{"formula": "ordered In0.5Ga0.5Se", "case": "Zn atom occupying an In lattice site in a sheet, site fraction 1/9", "xc": "r2SCAN", "remark": "doubtful", "ionisation energy [eV]": 6.1}
{"formula": "(10-10)-oriented hexagonal Pb1 S1 Se1 Zn1 surface", "sg": "P6_3mc", "case": "3.4-Å-thick slab", "xc": "PBE", "ionisation energy [eV]": 5.2}
{"formula": "Zn2CdO3", "sg": "Cmc21", "case": "(100) surface, 10.2 Å film", "xc": "PBE", "ionisation energy [eV]": 6.3}
{"formula": "(1 0 0)-oriented orthorhombic ordered Si0.5Ge0.5O2 surface", "sg": "Cmmm", "case": "12.3-Å-thick slab", "xc": "PBE", "ionisation energy [eV]": 8.0}
{"formula": "(1 0 0)-oriented tetragonal HfO2 surface", "case": "14.2-Å-thick slab", "xc": "PBEsol", "ionisation energy [eV]": 5.7}
{"formula": "Sn3PtSe8", "sg": "C2/m", "case": "sheet, 2 layers", "xc": "vdW-DF-cx", "ionisation energy [eV]": 5.8}
{"formula": "(11-20)-oriented trigonal Hg1 S1 Se1 Zn1 surface", "sg": "P3m1", "case": "8.3-Å-thick slab", "xc": "PBE", "ionisation energy [eV]": 5.9}
{"formula": "BiSbS2Te", "case": "sheet", "xc": "HSE06@PBE", "ionisation energy [eV]": 6.3}